Simulation summary

When a Zn atom (bonded to 5 O; 3.37 Å from the defect) at an O vacancy holding one H (charge -1; as H on metal; the missing O was bonded to 4 In; nearest metals In at 1.7 Å, In at 2.4 Å, In at 2.4 Å, In at 2.8 Å and Zn at 3.4 Å) in a-InZnO (In:Zn = 5:1) is calculated with HSE06 on r2SCAN geometries (remark: such values missed their lab check; a learned potential made the glass; metals trap two of the electrons, and in HSE06 such forms are almost never as stable as charge +1), the QCC C_Q for Zn-67 is -29.5 MHz.
When the dissociation of adsorbed CH2OH to adsorbed CH2 and OH on Si-terminated HfSi(210) (lattice constants b < c < a) is calculated with harmonic transition-state theory on RPBE//rev-vdW-DF2, the log10 of the forward rate constant in s⁻¹ at 200 °C is 9.0, the log10 of the forward rate constant in s⁻¹ at 300 °C is 9.8, the log10 of the forward rate constant in s⁻¹ at 400 °C is 10.3 and the base-10 logarithm of the per-site reverse rate constant in s⁻¹ at 300 °C and unit coverages is -6.2.
When a Si vacancy with added 2 H near the interface of SiO2 on Si0.75Ge0.25(001) strained to Si (3.5 Å into the Si0.75Ge0.25 from interface 1) is calculated with TASK (remark: one site in one model; shallow levels aren't counted), the charge state with minimum formation energy at the Si0.75Ge0.25 VBM is 0.00 e and the stable charge state for the Fermi level at the Si0.75Ge0.25 conduction band minimum is -2 e.
When the reaction HCOOH* → HCO* + OH* on Mo(110) precovered with 2.9 (CH3)3CN per nm² (1.75 nm² cell) is calculated with harmonic transition-state theory on rev-vdW-DF2 (remark: this method missed its lab check on clean surfaces' barriers; any barrier to entering the layer is left out), the log10 of the reactive sticking coefficient at 300 °C, neglecting site blocking by the layer is 0.0.